First-principles data

formula, symmetry, system, functional, remark, result
trigonal NaTlSbCl6, "P312, #149", "neutral interstitial O, 27-atom cell, chemical potentials of the pure elements", DFT-LDA, doubtful: it includes the strain energy of another functional's geometry, E_form -0.2 eV
WSTe, -, sheet, HISS+SOC, -, conduction band minimum below the vacuum level 3.6 eV
L12 TaRh3, "Pm-3m, #221", "Cr replacing Rh, 1 in every 24 substituted", DFT (PBEsol), doubtful, total spin magnetic moment of the cell 2.38 μB
rhombohedral Cu2SnCl6, "R3, #146", -, r2SCAN+D3(BJ), -, directionally averaged hole effective mass (harmonic mean) 3.618 m₀
LaCdGa2Al4, P4/mmm, -, BEEF-vdW, -, E_f -0.2 eV per atom
monoclinic ordered In0.125Ga0.375Al0.5As, "C2, #5", -, vdW-DF-C09, -, calculated max. energy gap near EF 0.875 eV; calculated HOMO-LUMO gap 0.875 eV
Mn2FeAl3, P4/mmm, "(110) surface, 6.0 Å film", DFT (PBEsol), -, density of states N(E) averaged over approximately EF ± 0.2 eV 0.988 states/eV per atom; spin polarization near the Fermi level -43.25 %; max. atomic spin moment ms 2.858 μB
tetragonal CrGeO4, "I4_1md, #109", -, DFT (PBEsol), -, C13 170.4 GPa; C33 506.0 GPa; C44 142.4 GPa; max. atomic spin moment ms 1.771 μB; Poisson's ratio (Hill) 0.278; longitudinal wave speed cL in a polycrystal 8.686 km/s
tetragonal HfFeIr2Co2Ga2, "P-4m2, #115", "neutral Hf vacancy defect, 32-atom cell, chemical potentials of the pure elements", r2SCAN meta-GGA, doubtful: it includes the strain energy of another functional's geometry, E_form 2.8 eV
tetragonal Sr2Ir3AgSn4, "P-4m2, #115", "neutral Ag-on-Sn antisite (site 1 of 3), 30-atom cell, chemical potentials of the pure elements", r2SCAN+SOC, doubtful: it includes the strain energy of another functional's geometry, E_form 1.5 eV
orthorhombic TaWCo3Ni3, "Amm2, #38", -, DFT (PBEsol), -, calculated VBM–CBM gap 0.0 eV
cubic Ni4AgIn, "F-43m, #216", "neutral Ag vacancy defect, cell size N_atoms = 24", r2SCAN meta-GGA, not the ground state; doubtful, mean radial displacement of the defect's first coordination shell (positive outward) -0.028 angstrom; maximum displacement of a host atom from its unrelaxed position 0.172 angstrom